Simulation summary

- Cs2UO2Cl4 (C2/m), +3% biaxial strain in the (010) plane: PBEsol+U+SOC calculated band gap 2.87 eV
- As3SeS2Cl3 (R3): DFT-LDA calculated band gap 1.19 eV